DFT results

| Formula | Symmetry | Case | Method | Result |
|---|---|---|---|---|
| IrNi3 | Imm2 | - | SevenNet-0 (machine-learned potential) | shear modulus (Hill average) 72.35 GPa; Young's modulus (Hill average) 197.1 GPa; highest zone-centre vibration of the computed cell 270.2 cm⁻¹; Poisson's ratio (Hill average) 0.362; longitudinal speed of sound in a polycrystal 5.109 km/s; transverse speed of sound in a polycrystal 2.374 km/s |
| TiPtPdAu | I-4m2 | - | SevenNet-l3i5 (machine-learned potential) | shear modulus (Hill average) 46.66 GPa; Young's modulus (Hill average) 129.3 GPa; elastic constant C11 219.0 GPa; elastic constant C12 177.1 GPa; elastic constant C13 164.4 GPa; elastic constant C33 250.2 GPa |
| Ti2RhAu3 | P4mm | - | PET-OMat-S (machine-learned potential) | shear modulus (Hill average) 33.64 GPa; Young's modulus (Hill average) 94.26 GPa; elastic constant C11 175.7 GPa; elastic constant C12 172.9 GPa; elastic constant C13 125.0 GPa; elastic constant C33 232.2 GPa |
| CsRbMgCdSb2 | Pm | 2 + 2 superlattice | DFT (PBEsol) | shear modulus (Hill average) 11.72 GPa; Young's modulus (Hill average) 29.37 GPa; Poisson's ratio (Hill average) 0.253; longitudinal speed of sound in a polycrystal 2.713 km/s; transverse speed of sound in a polycrystal 1.559 km/s; elastic Debye temperature 158.6 K |